First-principles data

r2SCAN predicts that vacancy-mediated Rh diffusion in HfC [Fm-3m] (on the C sublattice, in a pair with one C vacancy) (remark: not checked against measurements; activation energies built on it missed their lab check) has a migration barrier (in all three dimensions) of 3.30 eV and a top of the highest hop in which the guest moves (above the lowest guest-vacancy pair) of 1.16 eV.